Simulation summary

compound; space group; system; functional; remark; result
(110)-oriented CdSbO2Cl surface; No. 11; 13.2 Å film; r2SCAN+rVV10; -; ionization potential 6.48 eV
(11-20)-oriented AlBAs2 surface; No. 160; 7.3 Å film; DFT-PBEsol; -; calculated band gap 0.70 eV
(11-20)-oriented Y2SSeH2 surface; No. 164; 3.8 Å film; SG4; -; electron affinity 4.25 eV
(100)-oriented LaPtAuSi2 surface; No. 129; 10.8 Å film; PET-OMat-S (machine-learned potential); -; surface energy 1.14 J/m²
RhGe4; No. 152; Al atom occupying a Ge lattice site (AlGe) (site 1 of 3), 1 in 24; DFT-PBEsol; -; substitution energy -0.41 eV
ScTeSe4; No. 12; -; HSE06+D3(BJ); doubtful: it includes the strain energy of another functional's geometry; energy of formation -0.70 eV per atom
Sr5CaHfO8; No. 71; -; DFT-PBEsol; -; bulk modulus 96 GPa
vanadyl molybdate; No. 85; -; DFT (r2SCAN); doubtful: the average over energy may be far from the value at the Fermi level itself, and can even change the other way; density of states within about 0.4 eV of the Fermi level 0.088 states/eV per atom
iron monoboride; No. 63; Zn atom occupying a Fe lattice site (ZnFe), 1 in 12; PBEsol+DMFT; -; "largest lasting moment of a d shell in the paramagnet 0.740 μB; largest instantaneous moment of a d shell 1.804 μB"
MgSc4Ag5; No. 123; Zr atom occupying a Sc lattice site (ZrSc) (site 2 of 2), 1 in 16; DFT (r2SCAN); -; "lattice constant a 3.394 Å; lattice constant c 17.05 Å; mean distance from the doped site to its 8 nearest neighbours 2.945 Å; change in volume per atom 0.178 %"
Cs2NaCrF6; Fm-3m; (110) surface, 9.2 Å film; DFT (r2SCAN); -; net moment 0.30 μB per atom
M-yttrium orthotantalate; -; Ga atom occupying a Ta lattice site (GaTa), 1 in 4; AM05; -; "net spin moment of the cell 2 μB; largest spin moment on one atom 0.491 μB"